DFT results

[DFT-r2SCAN] Li4BaP2 (R-3m, No. 166): density = 2.80 g cm⁻³, decomposition energy (negative if stable) = -12 meV atom⁻¹, cohesive energy = 3.10 eV atom⁻¹
[DFT-r2SCAN] CdAl2GeN4 (Pc, No. 7): density = 5.24 g cm⁻³, decomposition energy (negative if stable) = 39 meV atom⁻¹, cohesive energy = 4.74 eV atom⁻¹
[r²SCAN+U] CeCu3Os4O12 (Im-3, No. 204): density = 9.95 g cm⁻³, decomposition energy (negative if stable) = 97 meV atom⁻¹, electronic density of states at the Fermi level N(EF) = 0.32 per eV per atom
[DFT-PBE] Mg5Be2B12 (P2/m, No. 10): density = 2.52 g cm⁻³, decomposition energy (negative if stable) = -2 meV atom⁻¹, cohesive energy = 4.86 eV atom⁻¹, electronic density of states at the Fermi level N(EF) = 0.17 per eV per atom
[r²SCAN+rVV10] Na2PtSe2 (Cmc2_1, No. 36): density = 6.01 g cm⁻³, decomposition energy (negative if stable) = -27 meV atom⁻¹, cohesive energy = 3.70 eV atom⁻¹
[DFT-r2SCAN] rutile-type manganese difluoride: density = 3.96 g cm⁻³, decomposition energy (negative if stable) = -248 meV atom⁻¹, cohesive energy = 4.55 eV atom⁻¹ [measured: density 3.97 g/cm³ (rutile, X-ray density from lattice constants, X-ray diffraction), cohesive energy 4.44 eV per atom (heats of formation)]
[r²SCAN+rVV10] Cu2UCl6 (P-62m, No. 189): density = 4.96 g cm⁻³, decomposition energy (negative if stable) = 97 meV atom⁻¹, cohesive energy = 3.87 eV atom⁻¹
[r²SCAN+rVV10] nickel dihydroxide (Ni(OH)2) (Cm, No. 8): density = 4.20 g cm⁻³, decomposition energy (negative if stable) = -9 meV atom⁻¹, cohesive energy = 4.19 eV atom⁻¹ [measured: Ni(OH)2 (theophrastite, P-3m1): density 3.95 g/cm³ (calculated from X-ray cell)]
[DFT-r2SCAN] Cs3K2Au5 (R-3m, No. 166): density = 6.76 g cm⁻³, cohesive energy = 2.40 eV atom⁻¹
[DFT-PBE] DyMg7 (P4/mmm, No. 123), spin-restricted: density = 2.89 g cm⁻³, electronic density of states at the Fermi level N(EF) = 0.49 per eV per atom
[DFT-r2SCAN] CsLuHfO4 (P2/c): density = 6.80 g cm⁻³, decomposition energy (negative if stable) = 35 meV atom⁻¹, cohesive energy = 6.57 eV atom⁻¹
[DFT-r2SCAN] CdFe2Se4 (I-4): density = 4.98 g cm⁻³, cohesive energy = 3.39 eV atom⁻¹
[DFT-PBE] iridium(VI) fluoride (IrF6) (Im-3m, No. 229): density = 3.24 g cm⁻³, decomposition energy (negative if stable) = -517 meV atom⁻¹, cohesive energy = 3.54 eV atom⁻¹ [measured: IrF6 (phase not stated): density 4.8 g/cm³]
[DFT-r2SCAN] ilmenite magnesium metatitanate: density = 3.90 g cm⁻³, cohesive energy = 6.22 eV atom⁻¹ [measured: density 4 g/cm³]
[DFT-r2SCAN] NaNbNi2Sb2 (I-42d): density = 7.18 g cm⁻³, decomposition energy (negative if stable) = 11 meV atom⁻¹, cohesive energy = 4.04 eV atom⁻¹
[r²SCAN+U] Cs2CoO3 (Cmce): density = 4.76 g cm⁻³